Simulation summary

Compound	Space group	System	Theory	Remark	Result
α-quartz SiO2	P3221	vacancy of O, charge -1, spin 1/2, about C1 symmetry, nucleus: O with 2 Si at 1.60 to 1.70 Å, 3.8 Å from the atom with the most spin	r2SCAN on HSE06 geometries	a lower, rearranged state exists	oxygen-17 quadrupole coupling constant (QCC) -3.99 MHz; spin density integrated over the atom's Voronoi cell 0.082 electrons
low-density a-InGaZnO₄ model with ρ = 5.24 g·cm⁻³	-	In atom (bonded to 5 O and 1 H; to 6 O without the defect; 2.19 Å from the defect) at an O vacancy holding two H (charge +2; as one H on metal and a hydroxyl; the missing O was bonded to 2 In and 2 Zn; nearest metals In at 2.0 Å, In at 2.2 Å, Zn at 2.2 Å, Zn at 2.3 Å and Ga at 3.4 Å)	LAK on r2SCAN geometries	such values missed their lab check, which had only other elements; a learned potential made the glass; the sign means little, as η is near 1	QCC C_Q for In-115 256 MHz
gas-phase reaction MgCpCl → MgCp + Cl	-	-	PBE0-D3(BJ)	not checked against measurements	bond dissociation enthalpy, ΔH_298 463.0 kJ mol⁻¹; entropy of reaction, ΔS_rxn (T = 298 K, P = 1 bar) 126 J/(mol K)
first transition state in the aqueous cleavage of the Si-N bond of Si(OSiH3)(NH2)2-NHSiH3 (a cluster model of silicon oxynitride) by F⁻	-	3 further explicit waters, etchant at 1 mol/L, associative path; at this point: Si-F forms	ωB97M-V/SMD//B3LYP-D4	-	bond order (Wiberg) of the Si–N linkage to the departing fragment 0.75; intrinsic atomic orbital (IAO) charge on the Si center 1.78 e; intrinsic atomic orbital (IAO) charge of the departing nitrogen -1.19 e; Wiberg bond index of the forming Si–F bond 0.13